Computed values

Task: estimate the r2SCAN result for a (110)-oriented Ta2Ni3 surface [#129] (NSP calculation).
Answer: surface energy per unit area 2.41 J/m2